Relaxed structures from a DFT study of F on O's site next to In on Hf's site in HfO2 (P21/c)

They can include metastable forms and reference structures, such as a clean host or a free molecule. Learned potentials proposed many of the starting structures, and made any amorphous part.

A periodic cell (FHf47InO95, charge -2), relaxed in r2SCAN:
144
Lattice="-4.2421 10.3633 -5.2226 4.2421 10.3633 5.2226 11.0983 -5.1817 -5.2226" pbc="T T T"
Hf 7.801 7.54 -8.992
F 8.518 5.548 -8.01
O 6.219 6.478 -7.917
O 6.614 3.892 -7.704
O 6.686 9.132 -7.718
O 8.485 1.725 -7.014
O 3.39 6.915 -7.013
Hf 5.084 2.8 -6.745
Hf -0.064 7.982 -6.731
Hf 5.139 7.994 -6.744
In 9.504 7.678 -6.517
Hf 7.31 0.218 -6.303
Hf 7.339 5.344 -6.297
Hf 2.198 5.415 -6.305
Hf 2.194 10.577 -6.285
Hf 7.329 10.608 -6.293
O 9.037 -0.865 -6.028
O 3.927 4.334 -6.043
O 9.042 4.259 -5.955
O -1.237 9.476 -6.041
O 3.924 9.488 -6.027
O 9.088 9.706 -6.025
O 0.655 11.705 -5.36
O 10.865 -3.867 -5.342
O 5.743 1.337 -5.331
O 10.855 1.308 -5.337
O 0.626 6.535 -5.328
O 5.759 6.513 -5.331
O 5.726 11.711 -5.326
O 10.857 11.747 -5.31
O 10.881 6.456 -5.241
O 6.244 3.85 -5.119
O 6.246 9.031 -5.112
O 1.07 9.061 -5.074
O -1.97 11.551 -4.788
O 8.055 0.855 -4.401
O 8.037 5.973 -4.354
O 2.936 6.064 -4.409
O 2.944 11.224 -4.403
O 8.019 11.232 -4.356
Hf 9.787 -0.218 -4.123
Hf 9.806 4.946 -4.088
Hf 4.659 4.978 -4.143
Hf 4.648 10.148 -4.138
Hf -0.537 10.193 -4.134
Hf 9.786 10.158 -4.131
Hf 9.792 15.332 -4.111
Hf 6.884 2.366 -3.691
Hf 12.007 2.367 -3.693
Hf 6.889 7.542 -3.704
Hf 1.735 7.58 -3.686
Hf 11.974 7.574 -3.709
Hf 1.705 12.747 -3.666
Hf 6.862 12.747 -3.695
Hf 12.011 12.73 -3.706
O 3.49 3.473 -3.457
O -1.56 8.547 -3.46
O 8.629 8.595 -3.459
O 8.605 -1.719 -3.412
O 8.606 3.425 -3.399
O 3.479 8.633 -3.417
O -1.683 13.845 -3.431
O 3.513 13.791 -3.443
O 8.586 13.826 -3.429
O 0.232 11.546 -2.75
O 5.318 1.242 -2.739
O 10.417 1.271 -2.726
O 0.203 6.412 -2.714
O 5.301 6.431 -2.72
O 10.414 6.441 -2.68
O 5.304 11.609 -2.723
O 10.422 11.616 -2.709
O 5.302 16.799 -2.711
O 0.816 14.359 -2.603
O 5.775 -1.27 -2.47
O 0.7 3.91 -2.499
O 5.793 3.918 -2.512
O 10.912 3.939 -2.476
O 5.8 9.091 -2.509
O 5.801 14.3 -2.494
O 0.689 9.068 -2.45
O 10.902 9.096 -2.447
O 2.566 1.662 -1.986
O 7.611 1.722 -1.789
O 12.698 1.808 -1.765
O 2.511 6.894 -1.796
O 7.604 6.918 -1.79
O 12.735 6.908 -1.793
O 2.516 12.087 -1.798
O 7.597 12.107 -1.794
O 2.475 17.242 -1.803
Hf -0.893 2.811 -1.533
Hf 4.219 2.793 -1.542
Hf 9.333 2.807 -1.512
Hf -0.871 7.969 -1.51
Hf 4.222 7.989 -1.518
Hf 9.34 7.977 -1.512
Hf 4.213 13.179 -1.537
Hf 1.337 0.26 -1.158
Hf 1.347 5.387 -1.085
Hf 6.423 5.391 -1.081
Hf 11.564 5.409 -1.065
Hf 1.299 10.613 -1.097
Hf 6.438 10.573 -1.108
Hf 1.253 15.677 -1.096
O 3.037 4.278 -0.81
O 8.165 4.331 -0.817
O 13.296 4.342 -0.789
O 3.045 9.499 -0.816
O 8.176 9.505 -0.835
O 3.049 14.682 -0.815
O 4.864 6.514 -0.103
O 9.989 6.526 -0.087
O 4.877 11.704 -0.13
O 0.24 3.819 0.109
O 5.355 3.838 0.072
O 10.473 3.86 0.119
O 0.263 9.002 0.138
O 5.365 9.026 0.102
O 10.468 9.033 0.144
O 5.361 14.233 0.095
O 0.285 19.434 0.134
O 0.302 14.278 0.222
O 2.066 6.045 0.819
O 7.177 6.043 0.81
O 12.308 6.061 0.833
O 7.193 11.229 0.755
O 2.099 11.264 0.803
O 2.07 16.401 0.82
Hf 3.791 4.905 1.142
Hf 8.891 4.96 1.097
Hf 3.777 10.147 1.067
Hf 8.892 10.139 1.092
Hf 3.775 15.332 1.081
Hf 5.978 7.531 1.537
Hf 6.01 12.741 1.471
Hf 11.118 7.562 1.552
O 7.708 8.633 1.796
O 2.608 8.657 1.808
O 2.628 13.818 1.81
O 4.376 6.455 2.516
O 4.433 11.63 2.476
O 4.921 9.105 2.704
Hf 3.365 8.004 3.715

A periodic cell (FHf47InO95, charge +1, net moment 1 μB), relaxed in HSEsol:
144
Lattice="-4.2175 10.3054 -5.1754 4.2175 10.3054 5.1754 11.0328 -5.1527 -5.1754" pbc="T T T"
In 7.634 7.649 -8.875
O 6.217 6.387 -7.806
O 6.608 3.884 -7.651
O 6.596 9.101 -7.641
O 8.427 1.746 -6.959
O 3.348 6.878 -6.947
F 8.504 6.842 -6.836
Hf 5.036 2.775 -6.694
Hf -0.013 7.946 -6.696
Hf 5.065 7.941 -6.682
Hf 7.253 0.219 -6.256
Hf 2.183 5.363 -6.258
Hf 2.199 10.52 -6.263
Hf 7.261 10.523 -6.251
Hf 7.189 5.286 -6.2
O 8.956 -0.843 -5.998
O 3.908 4.302 -5.977
O 8.973 4.332 -5.995
O 8.985 9.416 -5.995
O -1.166 9.467 -5.967
O 3.914 9.466 -5.994
O 10.797 -3.85 -5.321
O 5.693 1.341 -5.273
O 10.778 1.359 -5.28
O 0.63 6.481 -5.281
O 5.684 6.474 -5.257
O 10.792 6.507 -5.276
O 0.615 11.619 -5.266
O 5.706 11.634 -5.279
O 10.788 11.645 -5.273
O 6.192 3.831 -5.068
O 1.148 8.957 -5.078
O 6.194 8.97 -5.066
O 7.976 0.856 -4.365
O 7.986 6.013 -4.375
O 2.901 11.137 -4.356
O 7.997 11.15 -4.365
O 2.899 5.97 -4.347
O -2.152 11.105 -4.282
Hf 9.69 -0.196 -4.103
Hf 4.613 4.933 -4.075
Hf 9.709 4.953 -4.095
Hf -0.327 10.049 -4.093
Hf 4.637 10.089 -4.095
Hf 9.706 10.086 -4.098
Hf 9.728 15.266 -4.093
Hf 11.905 2.368 -3.668
Hf 1.771 7.492 -3.657
Hf 6.824 7.517 -3.65
Hf 11.919 7.52 -3.653
Hf 1.771 12.67 -3.665
Hf 6.83 12.67 -3.671
Hf 11.9 12.67 -3.661
Hf 6.827 2.364 -3.649
O 8.562 -1.738 -3.403
O 3.467 3.403 -3.38
O 8.547 3.438 -3.403
O 3.484 8.56 -3.407
O 8.548 8.577 -3.395
O -1.653 8.679 -3.395
O -1.542 13.656 -3.378
O 3.484 13.721 -3.408
O 8.554 13.732 -3.408
O 5.269 1.25 -2.679
O 10.347 1.268 -2.695
O 0.176 6.416 -2.692
O 5.266 6.396 -2.678
O 10.351 6.404 -2.689
O 0.204 11.542 -2.678
O 10.35 11.549 -2.694
O 5.267 11.553 -2.692
O 5.275 16.71 -2.693
O 5.765 -1.244 -2.488
O 0.678 3.91 -2.498
O 5.753 3.903 -2.479
O 10.846 3.912 -2.489
O 0.692 9.043 -2.489
O 5.758 9.058 -2.478
O 10.837 9.059 -2.491
O 0.711 14.225 -2.472
O 5.765 14.213 -2.488
O 7.563 1.736 -1.772
O 12.641 1.726 -1.776
O 2.476 6.885 -1.764
O 7.556 6.883 -1.766
O 12.642 6.884 -1.778
O 7.547 12.032 -1.778
O 2.471 12.054 -1.761
O 2.48 17.208 -1.778
O 2.455 1.731 -1.697
Hf -0.891 2.797 -1.517
Hf 4.195 2.788 -1.493
Hf 9.29 2.798 -1.513
Hf 4.202 7.937 -1.507
Hf 9.279 7.945 -1.507
Hf -0.892 7.959 -1.505
Hf -0.769 13.148 -1.495
Hf 4.205 13.098 -1.51
Hf 1.286 0.178 -1.121
Hf 1.3 5.369 -1.076
Hf 6.4 5.363 -1.07
Hf 11.489 5.367 -1.074
Hf 1.326 10.522 -1.066
Hf 6.391 10.515 -1.071
Hf 1.34 15.706 -1.07
O 3.029 4.31 -0.807
O 8.123 4.309 -0.813
O 13.215 4.308 -0.808
O 3.041 9.465 -0.823
O 8.119 9.466 -0.81
O 3.051 14.631 -0.818
O 4.835 6.473 -0.096
O 9.931 6.482 -0.101
O 4.836 11.634 -0.105
O 0.186 3.885 0.045
O 5.321 3.814 0.107
O 10.414 3.826 0.098
O 0.23 8.996 0.097
O 5.323 8.971 0.103
O 10.406 8.983 0.101
O 5.332 14.122 0.102
O 0.268 14.155 0.101
O 0.264 19.301 0.112
O 2.02 5.974 0.831
O 7.127 5.993 0.82
O 12.225 6.006 0.817
O 2.039 11.148 0.817
O 7.114 11.149 0.834
O 2.065 16.346 0.812
Hf 3.75 4.934 1.075
Hf 8.856 4.943 1.074
Hf 3.76 10.089 1.067
Hf 8.846 10.096 1.078
Hf 3.774 15.25 1.073
Hf 5.966 7.508 1.504
Hf 11.053 7.52 1.509
Hf 5.956 12.672 1.516
O 2.604 8.567 1.767
O 7.687 8.578 1.774
O 2.605 13.736 1.767
O 4.406 6.398 2.487
O 4.411 11.547 2.468
O 4.886 9.052 2.683
Hf 3.318 7.937 3.661

A periodic cell (FHf47InO95), relaxed in HSEsol:
144
Lattice="-4.2175 10.3054 -5.1754 4.2175 10.3054 5.1754 11.0328 -5.1527 -5.1754" pbc="T T T"
In 7.706 7.593 -8.909
O 6.216 6.384 -7.806
O 6.616 3.878 -7.652
O 6.611 9.088 -7.653
O 3.353 6.877 -6.951
O 8.413 1.742 -6.936
F 8.504 6.858 -6.82
Hf 5.042 2.775 -6.696
Hf 5.079 7.939 -6.696
Hf -0.008 7.954 -6.684
Hf 2.182 5.368 -6.255
Hf 7.269 10.515 -6.258
Hf 7.256 0.213 -6.249
Hf 7.195 5.287 -6.212
Hf 2.184 10.512 -6.248
O 8.963 -0.847 -5.998
O 3.909 4.307 -5.982
O 8.984 4.341 -6.016
O 8.983 9.414 -5.969
O -1.172 9.469 -5.995
O 3.912 9.458 -5.995
O 10.732 -3.858 -5.336
O 5.696 1.338 -5.271
O 10.783 1.344 -5.282
O 0.625 6.485 -5.278
O 5.691 6.476 -5.261
O 10.793 6.501 -5.275
O 0.627 11.634 -5.273
O 5.712 11.629 -5.287
O 10.79 11.628 -5.275
O 6.194 3.832 -5.073
O 1.114 8.98 -5.074
O 6.198 8.966 -5.07
O 7.98 0.841 -4.355
O 2.898 5.995 -4.353
O 7.985 6.004 -4.375
O 2.916 11.147 -4.361
O 7.997 11.149 -4.362
O -2.193 11.106 -4.341
Hf 9.709 -0.214 -4.105
Hf 4.61 4.943 -4.083
Hf 9.712 4.948 -4.101
Hf -0.474 10.104 -4.101
Hf 4.638 10.085 -4.104
Hf 9.71 10.086 -4.094
Hf 9.74 15.266 -4.095
Hf 6.829 2.355 -3.651
Hf 11.911 2.364 -3.667
Hf 1.743 7.525 -3.661
Hf 6.826 7.513 -3.653
Hf 11.919 7.512 -3.655
Hf 1.761 12.662 -3.671
Hf 6.835 12.67 -3.673
Hf 11.914 12.663 -3.661
O 8.562 -1.743 -3.408
O 3.47 3.417 -3.395
O 8.549 3.429 -3.411
O -1.604 8.552 -3.41
O 3.474 8.573 -3.404
O 8.548 8.573 -3.392
O 3.483 13.718 -3.41
O 8.555 13.731 -3.404
O -1.548 13.737 -3.326
O 5.269 1.244 -2.683
O 10.35 1.262 -2.698
O 0.185 6.404 -2.689
O 5.266 6.398 -2.681
O 10.345 6.397 -2.692
O 10.347 11.544 -2.687
O 0.188 11.567 -2.679
O 5.273 11.551 -2.698
O 5.275 16.707 -2.689
O 5.767 -1.248 -2.486
O 0.679 3.909 -2.504
O 5.754 3.903 -2.481
O 10.842 3.907 -2.487
O 0.673 9.064 -2.482
O 5.757 9.054 -2.483
O 10.838 9.054 -2.488
O 0.735 14.227 -2.467
O 5.765 14.212 -2.489
O 2.469 1.736 -1.767
O 7.559 1.733 -1.772
O 12.65 1.715 -1.781
O 2.474 6.89 -1.772
O 7.557 6.879 -1.768
O 12.629 6.884 -1.777
O 2.474 12.042 -1.769
O 7.55 12.033 -1.779
O 2.482 17.211 -1.768
Hf -0.891 2.789 -1.521
Hf 4.192 2.786 -1.502
Hf 9.285 2.791 -1.516
Hf -0.89 7.947 -1.516
Hf 4.194 7.941 -1.509
Hf 9.281 7.94 -1.508
Hf 4.205 13.095 -1.516
Hf -0.763 13.161 -1.493
Hf 1.309 0.222 -1.062
Hf 1.305 5.367 -1.081
Hf 6.395 5.363 -1.068
Hf 11.487 5.361 -1.071
Hf 1.319 10.517 -1.074
Hf 6.393 10.514 -1.076
Hf 1.346 15.703 -1.069
O 3.03 4.302 -0.802
O 8.121 4.309 -0.815
O 13.197 4.294 -0.804
O 3.039 9.463 -0.815
O 8.121 9.462 -0.816
O 3.059 14.626 -0.822
O 4.841 6.487 -0.1
O 9.927 6.479 -0.1
O 4.837 11.633 -0.11
O 0.203 3.865 0.043
O 5.323 3.824 0.11
O 10.406 3.821 0.099
O 0.23 8.988 0.102
O 5.325 8.979 0.106
O 10.405 8.976 0.103
O 0.27 14.147 0.104
O 5.336 14.126 0.095
O 0.239 19.271 0.11
O 2.036 5.997 0.812
O 7.124 5.995 0.824
O 12.216 5.993 0.821
O 2.038 11.144 0.819
O 7.125 11.151 0.812
O 2.051 16.303 0.823
Hf 3.757 4.941 1.08
Hf 8.851 4.94 1.076
Hf 3.765 10.092 1.081
Hf 8.847 10.092 1.077
Hf 3.778 15.243 1.075
Hf 5.965 7.522 1.513
Hf 11.054 7.512 1.511
Hf 5.963 12.665 1.509
O 2.603 8.575 1.775
O 7.694 8.574 1.771
O 2.606 13.725 1.761
O 4.412 6.402 2.489
O 4.408 11.558 2.468
O 4.889 9.059 2.696
Hf 3.331 7.943 3.669

A periodic cell (FHf47InO95, charge -2), relaxed in HSEsol:
144
Lattice="-4.2175 10.3054 -5.1754 4.2175 10.3054 5.1754 11.0328 -5.1527 -5.1754" pbc="T T T"
Hf 7.756 7.494 -8.903
F 8.449 5.511 -7.957
O 6.178 6.44 -7.839
O 6.646 9.078 -7.657
O 6.573 3.871 -7.642
O 8.428 1.729 -6.941
O 3.363 6.888 -6.942
Hf 5.055 2.782 -6.685
Hf -0.061 7.937 -6.672
Hf 5.109 7.947 -6.686
In 9.445 7.638 -6.453
Hf 7.268 0.215 -6.242
Hf 7.294 5.318 -6.241
Hf 2.184 5.383 -6.246
Hf 2.181 10.516 -6.227
Hf 7.287 10.543 -6.234
O 8.993 -0.848 -5.981
O 3.91 4.32 -5.995
O -1.226 9.429 -5.99
O 3.908 9.446 -5.981
O 9.041 9.647 -5.974
O 8.996 4.253 -5.91
O 10.805 -3.847 -5.284
O 5.711 1.33 -5.274
O 10.794 1.304 -5.279
O 0.624 6.498 -5.271
O 5.726 6.477 -5.276
O 0.654 11.639 -5.303
O 5.698 11.644 -5.271
O 10.794 11.681 -5.254
O 10.81 6.431 -5.192
O 6.204 3.827 -5.08
O 6.207 8.98 -5.073
O 1.062 9.008 -5.039
O -1.952 11.492 -4.75
O 8.001 0.838 -4.352
O 2.912 6.019 -4.363
O 2.922 11.152 -4.358
O 7.98 5.928 -4.306
O 7.967 11.155 -4.311
Hf 9.732 -0.217 -4.087
Hf 9.746 4.922 -4.054
Hf 4.634 4.952 -4.107
Hf -0.53 10.14 -4.098
Hf 4.622 10.093 -4.102
Hf 9.732 10.102 -4.091
Hf 9.735 15.247 -4.076
Hf 6.842 2.355 -3.656
Hf 11.933 2.356 -3.657
Hf 1.724 7.538 -3.651
Hf 6.848 7.502 -3.67
Hf 11.902 7.535 -3.673
Hf 6.822 12.676 -3.66
Hf 11.939 12.664 -3.669
Hf 1.693 12.678 -3.63
O 8.561 -1.721 -3.389
O 3.475 3.445 -3.431
O 8.565 3.393 -3.378
O -1.546 8.496 -3.432
O 8.586 8.535 -3.433
O 3.465 8.574 -3.394
O 3.497 13.704 -3.42
O 8.543 13.737 -3.406
O -1.666 13.757 -3.39
O 5.289 1.234 -2.705
O 10.359 1.26 -2.692
O 0.202 6.377 -2.68
O 5.272 6.394 -2.688
O 0.228 11.485 -2.715
O 5.275 11.544 -2.692
O 10.364 11.551 -2.675
O 5.272 16.705 -2.679
O 10.357 6.403 -2.648
O 0.814 14.283 -2.585
O 5.739 -1.262 -2.457
O 0.694 3.89 -2.485
O 5.757 3.896 -2.496
O 10.847 3.915 -2.461
O 5.763 9.041 -2.495
O 5.765 14.221 -2.481
O 0.683 9.023 -2.439
O 10.836 9.047 -2.432
O 2.548 1.656 -1.97
O 7.561 1.724 -1.767
O 2.489 6.864 -1.774
O 7.552 6.89 -1.767
O 12.653 6.881 -1.767
O 2.496 12.027 -1.776
O 7.546 12.049 -1.771
O 2.456 17.155 -1.781
O 12.619 1.802 -1.742
Hf -0.885 2.792 -1.52
Hf 4.193 2.774 -1.529
Hf 9.281 2.789 -1.5
Hf -0.864 7.927 -1.498
Hf 4.197 7.942 -1.506
Hf 9.286 7.93 -1.499
Hf 4.189 13.104 -1.526
Hf 1.329 0.257 -1.146
Hf 1.336 5.354 -1.071
Hf 6.384 5.358 -1.07
Hf 11.495 5.377 -1.054
Hf 6.399 10.512 -1.097
Hf 1.287 10.554 -1.085
Hf 1.247 15.593 -1.083
O 3.022 4.26 -0.804
O 8.125 4.318 -0.818
O 13.224 4.327 -0.789
O 3.03 9.455 -0.816
O 8.134 9.462 -0.834
O 3.038 14.611 -0.814
O 4.835 6.477 -0.095
O 9.933 6.489 -0.079
O 4.848 11.638 -0.123
O 0.239 3.795 0.102
O 5.32 3.815 0.065
O 10.409 3.836 0.11
O 0.259 8.955 0.128
O 5.33 8.974 0.093
O 10.405 8.981 0.134
O 5.327 14.153 0.085
O 0.281 19.323 0.123
O 0.301 14.2 0.217
O 2.048 6.002 0.82
O 7.13 6.001 0.807
O 12.228 6.014 0.833
O 2.075 11.19 0.803
O 7.144 11.158 0.752
O 2.053 16.303 0.821
Hf 3.768 4.879 1.132
Hf 8.84 4.934 1.084
Hf 3.754 10.093 1.055
Hf 8.841 10.084 1.08
Hf 3.754 15.248 1.07
Hf 5.942 7.491 1.524
Hf 11.052 7.522 1.539
Hf 5.974 12.672 1.457
O 2.599 8.598 1.786
O 7.668 8.576 1.775
O 2.619 13.73 1.787
O 4.354 6.42 2.5
O 4.407 11.567 2.46
O 4.889 9.057 2.67
Hf 3.347 7.957 3.679
